Computed values

amorphous-phase Ga2O3, Ga atom (bonded to 5 O; to 4 O without the defect; 2.56 Å from the defect) at interstitial H (charge -1; as a hydroxyl; nearest metals Ga at 2.5 Å, Ga at 2.6 Å, Ga at 3.1 Å, Ga at 3.1 Å and Ga at 3.2 Å) by DFT-r2SCAN (remark: not checked against measurements; a learned potential made the glass; metals trap two of the electrons; includes a lasting rearrangement of the glass; without the cell's charged background, about 0.2 eV higher per unit of positive charge; with the core hole its sign may differ) => initial-state Ga 1s binding-energy shift (relative to its element's mean in the defect-free film) -0.01 eV, initial-state Ga 1s binding-energy shift (relative to the same atom without the defect) -0.42 eV